{"compound": "MnNi6Ga", "space_group": "P4/mmm", "system": "-2.4% uniaxial deformation along [001]", "method": "r2SCAN+SOC", "magnetic moment per atom [μB/atom]": 0.8}
{"compound": "Mn2SeTe", "space_group": "P3m1", "method": "DFT (LDA)", "remark": "not the ground state", "magnetic moment per atom [μB/atom]": 2.5}
{"compound": "VMo2TaS8", "space_group": "P3m1", "method": "r2SCAN-L", "magnetic moment per atom [μB/atom]": 0.1}
{"compound": "CoCu", "space_group": "C2", "method": "DFT-PBEsol", "magnetic moment per atom [μB/atom]": 0.8}
{"compound": "FeGaO4", "space_group": "P21/c", "method": "DFT-HSE06", "remark": "not the ground state", "magnetic moment per atom [μB/atom]": 0.5}
{"compound": "tetragonal perovskite SrRuO3", "space_group": "I4/mcm", "system": "at 4.5 GPa", "method": "DFT-HSE06", "magnetic moment per atom [μB/atom]": 0.4, "experiment": "SrRuO3 (GdFeO3-type orthorhombic perovskite, Pnma) at ambient pressure: saturation moment per atom 0.32 μB (approximate)"}
{"compound": "Mn3Co2Ni7", "space_group": "Pmmm", "method": "LAK", "magnetic moment per atom [μB/atom]": 1.6}
{"compound": "Hf2FeIr3", "space_group": "Cmmm", "system": "+0.75% uniaxial deformation along [001]", "method": "DFT-PBEsol", "magnetic moment per atom [μB/atom]": 0.3}
{"compound": "MnCoZn2", "space_group": "P4/mmm", "method": "DFT-r2SCAN", "magnetic moment per atom [μB/atom]": 1.3}
{"compound": "Fe4CoNi15", "space_group": "P4/mmm", "system": "at 3 GPa", "method": "r2SCAN+rVV10", "magnetic moment per atom [μB/atom]": 1.3}
{"compound": "Ni3Cu", "space_group": "Pmm2", "method": "DFT-r2SCAN", "magnetic moment per atom [μB/atom]": 0.5}
{"compound": "Mn2Pd4SiGe", "space_group": "Amm2", "system": "spins alternating (110) planes", "method": "DFT-r2SCAN", "magnetic moment per atom [μB/atom]": 0.0}
{"compound": "PuAl", "space_group": "P4/mmm", "method": "DFT-r2SCAN", "magnetic moment per atom [μB/atom]": 2.9}
{"compound": "Li4MnVAs3O12", "space_group": "P1", "method": "PBEsol+SOC", "magnetic moment per atom [μB/atom]": 0.3}
{"compound": "Mg2NiCd", "space_group": "Fm-3m", "system": "lattice parameters set to Mg2NiCu values", "method": "DFT (LDA)", "magnetic moment per atom [μB/atom]": 0.0}
{"compound": "Cr2Ir3Pt3", "space_group": "Fmmm", "system": "lattice parameters set to Cr2Co3Ir3 values", "method": "HISS", "magnetic moment per atom [μB/atom]": 0.6}